HSE06 on r²SCAN geometries gives an In atom (bonded to 4 O and 1 H; to 5 O without the defect; 2.17 Å from the defect) at an O vacancy holding two H (charge +2; as one H on metal and a hydroxyl; the missing O was bonded to 2 In and 1 Ga; nearest metals Ga at 1.8 Å, In at 2.3 Å, In at 2.4 Å, Zn at 3.4 Å and Zn at 3.7 Å) in amorphous InGaZnO_x (In/Ga/Zn molar ratio 5/1/6) (remark: such values missed their lab check, which had only other elements; a learned potential made the glass) a ¹¹⁵In quadrupolar coupling constant C_Q of -356 MHz.
RPBE//rev-vdW-DF2 gives cyclo[CCHCHCHCH] on Al/Cu-terminated (001)-oriented η2-CuAl (axes chosen so that b < c < a) (remark: the same calculation in rev-vdW-DF2 missed its lab check) an E_f (vs. CH4(g), H2(g)) of 6.44 eV.